RbMgInBr6 (P312) | r2SCAN | enthalpy of formation: -1.6 eV atom⁻¹